When Zn on Hf's site near the interface of amorphous HfO2 on amorphous In3GaZn2O8 (0.1 Å into the amorphous In3GaZn2O8 from interface 1, at a site bonded to 6 O) is calculated with r2SCAN (remark: one site in one model; the glass itself may hold the carrier; involves a charge at which the stack's own anions bond to each other; the same calculation in HSE06 missed its lab check), the (0/-2) charge transition level above the a-In$_3$GaZn$_2$O$_8$ VBM is 0.48 eV.